Calculated properties

Mg6Ni (space group P-1) by DFT (r2SCAN) -> elastic constant C24 15.8 GPa, elastic constant C25 6.8 GPa, elastic constant C26 -14.9 GPa, elastic constant C34 -15.2 GPa, elastic constant C35 -15.9 GPa, elastic constant C36 -5.0 GPa
beta-LiPb by DFT (r2SCAN) -> elastic constant C11 43.9 GPa, elastic constant C12 31.3 GPa, elastic constant C44 15.4 GPa
MnSb2F12 (space group #2) by r2SCAN+U+rVV10 -> elastic constant C11 38.1 GPa, elastic constant C12 6.8 GPa, elastic constant C13 13.7 GPa, elastic constant C22 37.6 GPa, elastic constant C23 14.5 GPa, elastic constant C33 48.9 GPa
Ti(SeO3)2 (space group #146) by r2SCAN+rVV10 -> elastic constant C11 109 GPa, elastic constant C12 35.4 GPa, elastic constant C13 13.3 GPa, elastic constant C33 31.7 GPa, elastic constant C44 14.9 GPa, elastic constant C14 5.1 GPa
Ba2BSe4 (space group #11) by r2SCAN+rVV10 -> elastic constant C44 20.8 GPa, elastic constant C55 19.6 GPa, elastic constant C66 19.0 GPa, elastic constant C15 -14.2 GPa, elastic constant C25 2.4 GPa, elastic constant C35 -6.2 GPa
Li4Ga3Si3O12Br sodalite by DFT (r2SCAN) -> elastic constant C11 88.0 GPa, elastic constant C12 44.7 GPa, elastic constant C44 40.2 GPa
Sr2PdAl3 (space group R-3m) by DFT (r2SCAN) -> elastic constant C11 111 GPa, elastic constant C12 32.9 GPa, elastic constant C13 36.9 GPa, elastic constant C33 111 GPa, elastic constant C44 38.8 GPa, elastic constant C14 2.4 GPa
La6BiSb2Se3 (space group #12) by r2SCAN+rVV10 -> elastic constant C11 148 GPa, elastic constant C12 20.9 GPa, elastic constant C13 23.4 GPa, elastic constant C22 110 GPa, elastic constant C23 64.0 GPa, elastic constant C33 106 GPa
Ca2AgSn8 (space group #123) by DFT (r2SCAN) -> elastic constant C11 66.9 GPa, elastic constant C12 36.9 GPa, elastic constant C13 46.4 GPa, elastic constant C33 59.6 GPa, elastic constant C44 7.0 GPa, elastic constant C66 24.0 GPa
YPtAuGa2 (space group #129) by DFT (r2SCAN) -> elastic constant C11 157 GPa, elastic constant C12 96.4 GPa, elastic constant C13 113 GPa, elastic constant C33 174 GPa, elastic constant C44 35.3 GPa, elastic constant C66 20.9 GPa
NASICON-type Na4Fe2(PO4)3 by r2SCAN+U -> elastic constant C11 196 GPa, elastic constant C12 82.3 GPa, elastic constant C13 60.0 GPa, elastic constant C33 128 GPa, elastic constant C44 45.4 GPa, elastic constant C14 0.5 GPa
GaRuF6 (space group R-3) by DFT (r2SCAN) -> elastic constant C15 -10.3 GPa
BaCu(SeO3)2 (space group Pmn21) by DFT (r2SCAN) -> elastic constant C44 25.6 GPa, elastic constant C55 25.0 GPa, elastic constant C66 23.5 GPa
Mg3Cu2Ga4 (space group #12) by DFT (r2SCAN) -> elastic constant C44 34.9 GPa, elastic constant C55 43.3 GPa, elastic constant C66 39.2 GPa, elastic constant C15 -15.9 GPa, elastic constant C25 -10.0 GPa, elastic constant C35 -15.3 GPa
C20H14F4I2N2O4 (space group #2) by r2SCAN+rVV10 -> elastic constant C11 13.5 GPa, elastic constant C12 8.2 GPa, elastic constant C13 8.8 GPa, elastic constant C22 12.5 GPa, elastic constant C23 11.7 GPa, elastic constant C33 34.9 GPa
TaPd5 (space group #12) by DFT (r2SCAN) -> elastic constant C46 -32.3 GPa
Sc2CrRu5B2 (space group #127) by DFT (r2SCAN) -> elastic constant C11 382 GPa, elastic constant C12 200 GPa, elastic constant C13 153 GPa, elastic constant C33 437 GPa, elastic constant C44 112 GPa, elastic constant C66 121 GPa
C12H12CdO6 (space group #15) by r2SCAN+rVV10 -> elastic constant C11 47.8 GPa, elastic constant C12 15.1 GPa, elastic constant C13 10.2 GPa, elastic constant C22 22.9 GPa, elastic constant C23 12.0 GPa, elastic constant C33 18.4 GPa
Zr3PdGa3 (space group #12) by DFT (r2SCAN) -> elastic constant C46 -0.2 GPa
C24H34CoN2O10 (space group #2) by r2SCAN+rVV10 -> elastic constant C44 12.6 GPa, elastic constant C55 13.7 GPa, elastic constant C66 11.3 GPa, elastic constant C14 7.2 GPa, elastic constant C15 6.8 GPa, elastic constant C16 1.4 GPa
C10H5FO3 (space group P-1) by r2SCAN+rVV10 -> elastic constant C11 30.0 GPa, elastic constant C12 14.2 GPa, elastic constant C13 11.9 GPa, elastic constant C22 22.4 GPa, elastic constant C23 5.9 GPa, elastic constant C33 43.9 GPa
Ni3Cu4Zn (space group #12) by DFT (r2SCAN) -> elastic constant C44 76.7 GPa, elastic constant C55 51.6 GPa, elastic constant C66 69.4 GPa, elastic constant C15 5.6 GPa, elastic constant C25 -33.3 GPa, elastic constant C35 27.0 GPa
HfZrGe4 (space group Amm2) by DFT (r2SCAN) -> elastic constant C44 75.8 GPa, elastic constant C55 78.5 GPa, elastic constant C66 106 GPa
C22H20Mn2N4O12P2 (space group #2) by r2SCAN+rVV10 -> elastic constant C11 32.5 GPa, elastic constant C12 21.6 GPa, elastic constant C13 9.7 GPa, elastic constant C22 44.6 GPa, elastic constant C23 11.3 GPa, elastic constant C33 43.7 GPa